{"compound": "ZnSe (zinc(II) selenide)", "system": "+2% equibiaxial strain in (111)", "method": "AM05", "computed smallest direct gap [eV]": 1.082, "experiment": "unstrained ZnSe (zincblende, F-43m): band gap = 2.67 eV"}